Simulation summary

Within hybrid DFT (HSE06), orthorhombic PTeTi (Immm) is found to have a calculated band gap of 0.00 eV.
Within r²SCAN+SOC, tetragonal Ir8PdPt (P4/m) is found to have a volume of 14.4 Å³ per atom.
rhombohedral Al3LaPt4 (R-3m) was studied in hybrid DFT (HSE06), where its elastic constant C33 equals 185.5 GPa, its elastic constant C44 equals 60.92 GPa, its Poisson's ratio (Hill average) equals 0.305, its longitudinal speed of sound in a polycrystal equals 4.365 km/s, its transverse speed of sound in a polycrystal equals 2.313 km/s and its elastic Debye temperature equals 295.6 K.
trigonal BaNb2O8Ti (P-3m1) was studied in DFT (r2SCAN) (remark: without LO-TO splitting), where its highest zone-center phonon frequency equals 961 cm⁻¹.
tetragonal Cu4Li2Pt (I4/mmm) (at the lattice parameters of PtAu2Cu4) was studied in DFT (PBEsol), where its density of states within about 0.2 eV of the Fermi level equals 0.323 states/eV per atom.
Within TPSS, Mg2AsP7 (P1) is found to have a mean electron effective mass of 0.40 electron masses.
tetragonal AgCuGeS4Zn (I-4) was studied in DFT (LDA), where its bulk modulus equals 85 GPa.
Mg3BN3 (P4/mmm) was studied in B1WC, where its calculated smallest direct gap equals 1.511 eV.